Simulation summary

ThSi2As4 (Cccm); r2SCAN; magnetic moment 0.0 μB/atom
RbMnS2 (C2/c); r2SCAN+rVV10 (remark: or more); effective hole mass mh* along the direction of largest mass 50 mₑ
Mg3Ir2H5 (Cm); r2SCAN; V/N 10 A^3/atom
tetradymite-type Sb2Te2Se; r2SCAN with spin-orbit coupling; energy gap at the r²SCAN level with spin–orbit interaction 0.07 eV; topologically nontrivial band gap (r2SCAN) 0.07 eV